Computed values

## B on the Si site at the (101) twin boundary in MnP-type NiSi, replacing the most tightly squeezed silicon atom, one solute atom for every 1.01 nm²
r2SCAN results
remark: not checked against measurements
ΔE_seg from a substitutional site in bulk NiSi (negative = attractive): -0.17 eV